r²SCAN+rVV10 predicts that a 2-atom Ru cluster on single-layer hexagonal BN (minimum-energy piled-up or vertical arrangement) has a shortest Ru-Ru distance within the cluster of 2.15 Å, a shortest distance to a surface N atom of 2.20 Å, a net Bader charge on the cluster of 0.06 e, a net Hirshfeld spin moment on the cluster of 3.9 μB and an adhesion energy against the free cluster frozen in this shape (positive if bound) of 1.00 eV.

r²SCAN+rVV10 predicts that homoepitaxial Ru cluster of 5 atoms on Ru(0001) (lowest-energy structure lying parallel to the surface) has a shortest Ru-Ru distance within the cluster of 2.52 Å, a shortest distance to a surface Ru atom of 2.47 Å, a net Bader charge on the cluster of -0.11 e, a net Hirshfeld spin moment on the cluster of 3.3 μB and an adhesion energy against the free cluster frozen in this shape (positive if bound) of 16.45 eV.

PBEsol gives Ru_2/θ-TaN(0001) with 1 ML NH occupying the next N sites (minimum-energy piled-up or vertical arrangement) (remark: an idealized termination) a shortest Ru-Ru distance within the cluster of 2.03 Å, a shortest distance to a surface N atom of 2.04 Å, a net Bader charge on the cluster of 0.29 e, a net Hirshfeld spin moment on the cluster of 0.0 μB and an adhesion energy against the free cluster frozen in this shape (positive if bound) of 3.23 eV.